[Zn(C2H3N3)(H2O)5]²⁺ dissolved in water, octahedral, singlet, ligand bound by 1 ring N, protonated at ring N; ligand, in any protonation state: 1,2,4-triazole by B3LYP-D4/C-PCM with 12 explicit outer waters -> average distance from zinc to the nitrogen donor in the ligand's ring 2.105 Å, mean Zn–O(water) bond distance 2.158 Å, number of H-bonds donated by the solute to the outer waters 11, hydrogen-bond number NHB (donor: outer waters, acceptor: solute) 3